DFT results

[r²SCAN+rVV10//PBE0-D3(BJ)] the gas-phase reaction Al(CH2CHCH2)Cl2 → AlHCl2 + CH2CCH2 (remark: not checked against measurements): reaction enthalpy Δ_rH at T = 298 K = 173.9 kJ/mol
[optB88-vdW//PBE0-D3(BJ)] gas-phase reaction CH2CCH2 → CH2CCH + H: reaction enthalpy Δ_rH at T = 298 K = 377.3 kJ/mol
[r²SCAN+rVV10//PBE0-D3(BJ)] gas-phase reaction SiH2Br2 → SiBr2 + H2 (remark: not checked against measurements): reaction enthalpy Δ_rH at T = 298 K = 148.1 kJ/mol
[PBE0-D3(BJ)//ωB97X-D3(BJ)] the gas-phase abstraction Ru(dmpd)2 + CH3 → Ru(CH3C(CH2)CHC(CH2)CH2)(dmpd) + CH4, dmpd: 2,4-dimethylpentadienyl (remark: the same calculation in ωB97M-V missed its lab check on transition metals' reaction enthalpies): enthalpy change of the reaction at 298 K = -34.5 kJ/mol
[CCSD(T)//PBE0-D3(BJ)] gas-phase reaction BiF3 + NH3 → BiF2(NH2) + HF (remark: not checked against measurements): reaction enthalpy ΔH_r at T = 298 K = 49.6 kJ/mol
[ωB97M(2)//PBE0-D3(BJ)] gas-phase reaction Sn(NEtMe)2 → SnH(NEtMe) + MeN=CHMe (remark: not checked against measurements): reaction enthalpy ΔH_r at T = 298 K = 112.3 kJ/mol
[PBE0-D3(BJ)] gas-phase reaction TaF5 + NH3 → TaF4(NH2) + HF (remark: not checked against measurements): reaction enthalpy ΔH_r at T = 298 K = 51.0 kJ/mol, entropy change of the reaction at 298 K and 1 bar = -1 J/(mol K)
[PW6B95-D3(BJ)//ωB97X-D3(BJ)] gas-phase reaction HN(CH3)2 + SiF(OSiH3)3 → HF + Si(OSiH3)3(N(CH3)2), second reactant: a molecular model of a fluoride; surface modeled: silica (remark: not checked against measurements): enthalpy change of the reaction at 298 K = 80.5 kJ/mol
[r²SCAN-D4//ωB97X-D3(BJ)] gas-phase abstraction from MoCl5 by SiH3 to form MoCl4 and SiH3Cl (remark: the same calculation in ωB97M-V missed its lab check on transition metals' reaction enthalpies): enthalpy change of the reaction at 298 K = -241.4 kJ/mol
[r²SCAN+rVV10//PBE0-D3(BJ)] gas-phase reaction CF3CHCHC(CF3)O → CF2CCHC(CF3)O + HF (remark: not checked against measurements): reaction enthalpy Δ_rH at T = 298 K = 192.9 kJ/mol
[CCSD(T)//PBE0-D3(BJ)] gas-phase reaction SiEtF3 → SiHF3 + C2H4 (remark: not checked against measurements): reaction enthalpy ΔH_r at T = 298 K = 136.6 kJ/mol
[r²SCAN-D4//PBE0-D3(BJ)] gas-phase reaction Rh(hfac)(cod) + NH3 → Rh(NH2)(cod) + Hhfac, cod: 1,5-cyclooctadiene, hfac: hexafluoroacetylacetonato (remark: not checked against measurements): reaction enthalpy ΔH_r at T = 298 K = 203.4 kJ/mol